Calculated properties

compound  system  method  remark  thermochemical onset at 0 K [eV]
the gas-phase dissociative ionization e⁻ + B(iPr)3 → B(iPr)2⁺ + iPr + 2 e⁻  -  PBE0-D3(BJ)//ωB97X-D3(BJ)  not checked against measurements  9.60
gas-phase dissociative electron attachment e⁻ + SiMe3(hfac) → SiMe3 + hfac⁻  hfac: hexafluoroacetylacetonato  ωB97M-V//ωB97X-D3(BJ)  not checked against measurements  0.71